Computed values

Calculations on NiPbTe4Tl2 (I-42m) with DFT (PBEsol) yield a density of states within about 0.2 eV of the Fermi level of 0.681 states/eV per atom. With DFT (PBEsol), we obtain for Pd2NiSn (Pmmn) (on the lattice of Ag2NiSn) (remark: doubtful) a density of states within about 0.2 eV of the Fermi level of 0.592 states/eV per atom. With DFT (PBE), we obtain for Ni3Sb2Sn2 (C2/m) (+3% strain along the [001] axis, no transverse cell relaxation) a density of states within about 0.2 eV of the Fermi level of 0.419 states/eV per atom. With DFT (r2SCAN), we obtain for Ag3Cu3Sn2 (Pm) (+2% strain along the [001] axis, no transverse cell relaxation) a density of states within about 0.2 eV of the Fermi level of 0.251 states/eV per atom, an energy relative to the unstrained cell of 1.975 meV/atom and a uniaxial stress, positive in tension of 2.134 GPa. Calculations on TiV2 (Fd-3m) (constrained to the HfV2 lattice) with DFT-LDA yield a density of states within about 0.2 eV of the Fermi level of 2.774 states/eV per atom, a largest spin moment on one atom of 0.002 μB and a spin polarisation near the Fermi level of -19.10 %. With DFT (r2SCAN), we obtain for LiMoS2 (R-3m) a density of states within about 0.2 eV of the Fermi level of 0.574 states/eV per atom and a mean Fermi velocity of 3.963 10⁵ m/s. Calculations on IrTi3 (Pm-3n) (constrained to the Ti3Hg lattice) with DFT (PBE) yield a density of states within about 0.2 eV of the Fermi level of 1.576 states/eV per atom. With DFT (PBE), we obtain for Co2NiSi6 (P-3m1) a density of states within about 0.2 eV of the Fermi level of 0.230 states/eV per atom.